{"compound": "6H-SiC", "space_group": "P6₃mc", "system": "P63mc starting geometry (form 2)", "method": "TPSS", "remark": "doubtful: it includes the strain energy of another functional's geometry", "energy relative to the R3m phase [meV atom⁻¹]": -0.07}